PET-OMAD-S (machine-learned potential) gives Be<sub>4</sub>NaAs<sub>3</sub> (P4/mmm) a formation energy from the elements of -0.21 eV per atom.

MS-PBEl predicts that Al<sub>9</sub>Cu<sub>4</sub>Pt<sub>2</sub> (P-3m1) (remark: doubtful: it includes the strain energy of another functional's geometry) has a formation energy from the elements of -0.51 eV per atom.

GGA-PBEsol gives Ni<sub>2</sub>Co<sub>4</sub>Ir (R3m) a formation energy from the elements of 0.07 eV per atom.

r²SCAN gives SrCaMn8As4 (P2/m) (remark: doubtful: the cells may be in different spin or electronic states, so their differences needn't come from the stated change) a formation energy from the elements of -0.40 eV per atom.

GGA-PBEsol predicts that Tl<sub>3</sub>SeO<sub>3</sub>F<sub>3</sub> (R3m) has a formation energy from the elements of -1.19 eV per atom.

PET-OMat-S (machine-learned potential) gives Ta<sub>3</sub>Ti<sub>2</sub>Si<sub>4</sub> (P2<sub>1</sub>/c) a formation energy from the elements of -0.65 eV per atom.

OFR2 gives MoIrSi (P-62m) a formation energy from the elements of -0.45 eV per atom.

r²SCAN gives Sc4RhCo2Hg (R-3m) a formation energy from the elements of -0.52 eV per atom.

mBEEF gives TiZr<sub>2</sub>NbN<sub>2</sub> (Amm2) a formation energy from the elements of -1.22 eV per atom.

r²SCAN predicts that AsIn<sub>2</sub>AlO<sub>6</sub> (R3) has a formation energy from the elements of -1.94 eV per atom.

HSE06 predicts that CdNi<sub>2</sub>Sc<sub>3</sub> (P4/mmm) has a formation energy from the elements of -0.45 eV per atom.

r²SCAN gives AlCa<sub>2</sub>O<sub>4</sub> (I4/mmm) a formation energy from the elements of -3.00 eV per atom.